At the r2SCAN+rVV10 level, monoclinic KAg2AsSe3S [Cm] shows a V/N of 25 Å³ per atom. At the r²SCAN level, hexagonal Ti4ZnC3 [P63/mmc] shows a V/N of 12 Å³ per atom. At the r2SCAN+U level, triclinic Ba2Fe7O18 [P-1] shows a V/N of 11 Å³ per atom. According to r2SCAN+rVV10, rhombohedral TlAg2RhBr6 [R-3] has a V/N of 29 Å³ per atom. According to r²SCAN, trigonal BiGaTeO6 [P312] has a V/N of 13 Å³ per atom. According to r2SCAN+rVV10, orthorhombic YSCl [Pmmn] has a V/N of 26 Å³ per atom. At the r²SCAN level, tetragonal CrCoRh6 [P4/mmm] shows a V/N of 13 Å³ per atom. According to r²SCAN, monoclinic BaAlPaO5 [C2/c] has a V/N of 16 Å³ per atom. At the r²SCAN level, LaNi2Ga2 [Fddd] shows a V/N of 18 Å³ per atom. According to r²SCAN, cubic CrRuIrAl [F-43m] has a V/N of 13 Å³ per atom. According to r²SCAN, monoclinic Sc4Ta2Ga3N3 [C2/c] has a V/N of 15 Å³ per atom. According to r²SCAN, cubic Y2IrAu [Fm-3m] has a V/N of 21 Å³ per atom. At the r²SCAN level, MgCu4P2 [P42/mnm] shows a V/N of 14 Å³ per atom. At the r²SCAN level, trigonal LaRuSbO6 [P312] shows a V/N of 14 Å³ per atom. According to r²SCAN, tetragonal Zr5GeSb2 [I4/mcm] has a V/N of 21 Å³ per atom. At the r²SCAN level, TaNbMoMn [F-43m] shows a V/N of 16 Å³ per atom. According to r2SCAN+U, monoclinic Rb4NaPu3O12 [C2/m] has a V/N of 16 Å³ per atom. At the r²SCAN level, orthorhombic Ca3Pt3Zn [Cmcm] shows a V/N of 22 Å³ per atom. According to r²SCAN, SrPd4Ge [C2/m] has a V/N of 19 Å³ per atom. At the r²SCAN level, triclinic FrAg3F6 [P1] shows a V/N of 17 Å³ per atom. According to r²SCAN, tetragonal Ni12SiSb3 [P4/mmm] has a V/N of 12 Å³ per atom. At the r2SCAN+U level, CaBiCr2O6 [Pmn21] shows a V/N of 11 Å³ per atom. At the r²SCAN level, tetragonal ZrRh2Zn [P4/mmm] shows a V/N of 15 Å³ per atom. At the r²SCAN level, LiSbP4O12 [C2/c] shows a V/N of 13 Å³ per atom.